First-principles data

formula  space group  system  method  magnesium uptake in atoms per formula unit
MnVO₃(AsO₄)  No. 1  element: Mg  the filling of voids (a learned potential's choice of filling)  1